| formula | symmetry | case | method | remark | result |
|---|---|---|---|---|---|
| 4H-SiC | P63mc | vanadium (V, which isn't a vacancy) on Si's site, on the 2a site with 4 C neighbours at a mean 1.88 Å | HSE06 hybrid DFT | less sure for a partly filled d or f shell; the host's gap may be too narrow; this method missed its lab check | trap level Et − Ev (0/+) 1.07 eV; trap depth Ec − Et (0/+) 2.07 eV; trap level Et − Ev (−/0) 1.95 eV; trap depth Ec − Et (−/0) 1.19 eV |
| Sb-for-Ta substitution in amorphous TaN | - | site-averaged | RPBE on r2SCAN geometries | not checked against measurements; a learned potential made the glass; some hops don't start from their lowest state; only 2 sites gave a value; sites were chosen for an easy hop of the host's atom | migration energy for exchange with a neighbouring Ta vacancy 0.29 eV |
| hydroxylated α-Al2O3(0001) surface with 15.3 bridging OH groups per nm² | - | Br atom (bonded to Sn; accepting an H bond from O; one of 4 alike) of intact adsorbed SnBr4, at a coverage of 0.73/nm² | HSE06 ΔSCF on r2SCAN+rVV10 geometries | its lab check passed, but had no case like this; a bond of the surface opens; less sure, as electrons probably drifted into a level that the hole pulls down | Br 3d5/2 core-electron binding energy (CEBE) from the adsorbate-free substrate's vacuum level on a scale anchored to one measured line 73.61 eV |
| bare Cu(111) slab | - | reaction SiMe3(OMe) → C4H11OSi* + H* (by C-H scission; SiMe3(OMe) = methoxytrimethylsilane), slab cell with a surface area of 0.88 nm² | r2SCAN+rVV10 | not checked against measurements | energy change of reaction from isolated reactants to adsorbed products -0.37 eV |
| isolated Cl⁰–Sb⁰ atom pair | - | lowest-energy electronic solution found, vs. two non-interacting atoms | scalar-relativistic r2SCAN | not checked against measurements | E_int at R = 2 Å -1.893 eV; E_int at R = 2.2 Å -3.094 eV |
| a-SiO2 functionalized with OH at 4.1 groups/nm² | - | F atom (in a molecule with no bond to the surface; bonded to Cl) of intact adsorbed ClF3, at a coverage of 0.69/nm² | r2SCAN on r2SCAN+rVV10 geometries | one small patch, and a learned potential made the glass; the surface is metastable, as it has a lower form | initial-state Bader charge of F (no core hole) -0.38 e |
| regular Al–O bond near the interface between amorphous InGa3Zn2O8 and amorphous Al2O3 on top of it | - | 0.8 Å into the amorphous Al2O3 from interface 2, total charge 0, reaction: Al-O + H2 → Al-H + H-O | HSE06 + transition-state theory with a kT/h prefactor | one path at one site in one model; not checked against measurements | lg(kf/s⁻¹), ZPE-corrected, at 125 °C 9.4; lg(kf/s⁻¹), ZPE-corrected, at 400 °C 11.1 |
| Nb2SnC MAX phase | P63/mmc | averaged over orientations, single crystal with fully diffuse surfaces | RPBE + a Boltzmann size-effect model | not checked against measurements; its bulk resistivity comes from a calculation that missed its lab check | 295 K resistivity of a square nanowire, 5 nm × 5 nm cross-section 43.9 μΩ·cm; 295 K resistivity of a square nanowire, 10 nm × 10 nm cross-section 31.0 μΩ·cm; 295 K resistivity of a square nanowire, 20 nm × 20 nm cross-section 24.6 μΩ·cm; 295 K resistivity of a square nanowire, 50 nm × 50 nm cross-section 21.0 μΩ·cm |